PBEsol on r2SCAN geometries gives an Bi atom occupying an W site in amorphous Ta₄₀W₃₅Si₂₅ (avg. over sites) (remark: not checked against measurements; a learned potential made the glass; only 1 site gave a value; sites were chosen for an easy hop of the host's atom) an activation barrier for a jump into an adjacent vacant W site of 0.20 eV.
r²SCAN gives Si on W's site in amorphous W64B20N16 (mean over sites) (remark: not checked against measurements; a learned potential made the glass; sites were chosen for an easy hop of the host's atom) an activation barrier for a jump into an adjacent vacant W site of 0.32 eV.